First-principles data

Q: What does transition-state theory on PBEsol with r²SCAN+rVV10's prefactor give for a single Ir adatom at a B step (with a triangular microfacet) of Cu(111) (remark: the same calculation in r2SCAN+rVV10 missed its lab check on barriers; the adatom is metastable, as it's lower once it enters or rearranges the surface; the prefactor is assumed, and may be tenfold off; only a scale, as the barrier is under 3 kT)?
A: The step-edge exchange rate per path for adatom descent at 25 °C is 1.3e+11 s⁻¹, the step-edge exchange rate per path for adatom descent at 100 °C is 2.3e+11 s⁻¹, the step-edge exchange rate per path for adatom descent at 250 °C is 4.2e+11 s⁻¹ and the step-edge exchange rate per path for adatom descent at 400 °C is 5.9e+11 s⁻¹.